Calculated properties

| Compound | Space group | Case | Theory | Result |
|---|---|---|---|---|
| AlBN<sub>2</sub> | P3m1 | (0001) in-plane biaxial strain of +1.5%, no out-of-plane cell relaxation | DFT (LDA) | strain energy E<sub>s</sub> 6.824 meV/atom; average in-plane normal stress (+ tensile, − compressive) 8.832 GPa |
| RuIrO4 | Pmn21 | +1.2% biaxial strain in the (001) plane | DFT (r2SCAN) | volume per atom 10.7 Å3/atom |